First-principles data

HfO2 in the tetragonal P42/nmc phase, on a (011) polar-phase template at 0% epitaxial strain, each phase in its own minimum-energy orientation; DFT (PBEsol) (remark: not checked against measurements); shortest axis of the pseudocubic unit cell 5.036 Å; intermediate pseudocubic lattice parameter 5.036 Å; length of the longest pseudocubic cell edge 5.228 Å
HfO2 in the tetragonal P42/nmc structure with La replacing 6.25% of the cations, charge-balanced by vacancies on 1.56% of the O sites, epitaxially strained to the (111) plane of the polar phase at -1% biaxial strain, in its own lowest-energy orientation, single Hf30La2O63 SQS; DFT-LDA (remark: not checked against measurements; the tetragonal cell is distorted, and is tetragonal only on average); shortest axis of the pseudocubic unit cell 5.052 Å; intermediate pseudocubic lattice parameter 5.060 Å; length of the longest pseudocubic cell edge 5.094 Å
Hf0.5Zr0.5O2 in the tetragonal P42/nmc structure with Al replacing 6.25% of the cations, charge-balanced by vacancies on 1.56% of the O sites, epitaxially strained to the (111) plane of the polar phase at +2% biaxial strain, in its own lowest-energy orientation, single Hf15Zr15Al2O63 SQS; r2SCAN+rVV10 (remark: not checked against measurements; the tetragonal cell is distorted, and is tetragonal only on average); shortest axis of the pseudocubic unit cell 5.073 Å; intermediate pseudocubic lattice parameter 5.079 Å; length of the longest pseudocubic cell edge 5.218 Å
monoclinic P21/c ZrO2 co-doped with La (6.25%) and Ta (6.25%) on the cation sublattice, epitaxially strained to the (001) plane of the polar phase at +2% biaxial strain, in its own lowest-energy orientation, single Zr28La2Ta2O64 SQS; r2SCAN+rVV10 (remark: not checked against measurements); shortest axis of the pseudocubic unit cell 5.180 Å; intermediate pseudocubic lattice parameter 5.199 Å; length of the longest pseudocubic cell edge 5.396 Å